First-principles data

crystal; space group; system; theory; result
Al3Ga2As5; R3m, No. 160; -; DFT-LDA; directionally averaged hole effective mass (harmonic mean) 0.122 mₑ
AlGaN2(100); Pmn21, No. 31; film 7.9 angstroms in thickness; DFT-LDA; CBM depth below vacuum 3.94 eV
Si2CGe(11-20); P3m1, No. 156; film 5.3 angstroms in thickness; DFT (PBE); "average nearest-neighbor distance ⟨d_NN⟩ 2.000 Å; height difference between the highest and lowest nuclei in the film 4.443 Å; shortest interatomic distance d_min 1.796 Å"
Zn5AgNi4; P4/mmm, No. 123; -; MACE-MPA-0 (machine-learned potential); "Hill shear modulus 32.75 GPa; Young's modulus (Voigt–Reuss–Hill average) 90.06 GPa; elastic tensor component C11 168.0 GPa; elastic tensor component C12 80.28 GPa; elastic tensor component C13 117.2 GPa; elastic tensor component C33 120.1 GPa"